At the ωB97X-D3(BJ) level, gaseous SnMe(OMe)3⁻ (doublet, anion of: trimethoxo(methyl)tin) shows a largest O–Sn–O bond angle of 171 °.